First-principles data

Formula & Symmetry & Functional & Result \\
\hline
Rh2MoB4 & Immm & r²SCAN & spectral reflectance R(λ) at 450 nm 54 %; spectral reflectance R(λ) at 550 nm 55 %; spectral reflectance R(λ) at 633 nm 54 %; spectral reflectance R(λ) at 650 nm 55 % \\
In2AlCrO6 & R3 & r2SCAN+U & electron effective mass mn* (density of states) 0.24 mₑ; effective density of states in the conduction band at room temperature 2.9e+18 per cm³; energy distance to the next-lowest conduction band with the same spin orientation 1.49 eV; energy separation to the opposite-spin conduction band minimum 0.06 eV; mh 3.5 mₑ; DOS effective mass m*_DOS (holes) 4.9 mₑ \\
W5VTa4 & P4/mmm & r²SCAN & 5d-projected electron count per Ta site in the occupied bands 4.0; occupied Ta 5d band centre relative to EF -2.16 eV; 3d-projected electron count per V site in the occupied bands 3.9; occupied V 3d band centre relative to EF -1.48 eV; 5d-projected electron count per W site in the occupied bands 5.0; occupied W 5d band centre relative to EF -2.05 eV \\
C6H8O4 & P1 & r2SCAN+rVV10 & mean C Bader volume 8.2 Å³; mean H Bader volume 4.9 Å³; mean O Bader volume 16.0 Å³ \\
corundum-type Nb2Co4O9 & - & r2SCAN+U & electron effective mass mn* (density of states) 9.4 mₑ; effective density of states in the conduction band at room temperature 7.2e+20 per cm³; energy distance to the next-lowest conduction band with the same spin orientation 0.00 eV; mh 22 mₑ; DOS effective mass m*_DOS (holes) 22 mₑ; VB effective density of states at room temperature 2.5e+21 per cm³ \\
AuNiSe2 & P63/mmc & r²SCAN & mean imaginary part of the interband dielectric function from 800 to 2500 nm 15 \\
Cu3Ba2O2Se2 & I4/mmm & HSE06 & calculated direct band gap 0.72 eV \\
AgCoSe2 & R-3m & r²SCAN & atomic volume 20.1 A^3/atom \\
Sr2(C2HO4)2(C2O4)·2H2O & P21/c & HSE06 & calculated electronic band gap 4.56 eV \\
C22H24N2NiO8 & P-1 & r2SCAN+rVV10 & 2p-projected electron count per C site in the occupied bands 2.7; centre of gravity of the occupied C 2p states with respect to the top of the valence band -5.21 eV; 2p-projected electron count per O site in the occupied bands 4.9; centre of gravity of the occupied O 2p states with respect to the top of the valence band -4.15 eV \\
PbCuEr & P63mc & r²SCAN & orbital-resolved DOS at EF for Er 5d (eV⁻¹ per Er atom) 0.22; orbital-resolved DOS at EF for Cu 3d (eV⁻¹ per Cu atom) 0.033; orbital-resolved DOS at EF for Pb 6s (eV⁻¹ per Pb atom) 0.003; orbital-resolved DOS at EF for Pb 6p (eV⁻¹ per Pb atom) 0.073 \\
CoMnHf2 & Fm-3m & r²SCAN & atomic volume 15.5 A^3/atom \\